First-principles data

| Crystal | Case | Functional | Remark | Result |
|---|---|---|---|---|
| bare Ge(100) slab with p(2×2) dimer buckling | surface Ge atom (bonded to 3 Ge, and to Cl of the adsorbate; 0.5 Å below the adsorbate-free surface's top heavy atom) beside reacted SiH2Cl2 (split into ClH2Si (on Ge) and Cl (on Ge)), adsorbed at a surface density of 0.78 × 10¹⁴ per cm² | r2SCAN on r2SCAN+rVV10 geometries | other products may be lower | Bader charge of Ge (ground state) 0.43 e; Bader charge of Ge (with the core hole, counting its charge) 0.18 e |
| the reactant complex of the gas-phase reaction Hf(CH3O)3Cp + SiH(OSiH3)3 → Hf(Si(OSiH3)3)(CH3O)2Cp + CH3OH | singlet; second reactant: a molecular model of a hydride; surface modeled: silica | ωB97X-D3(BJ) | - | H-O distance (bond that the reaction forms) 2.63 Å; H-O Mayer bond order (bond that the reaction forms) 0.00 |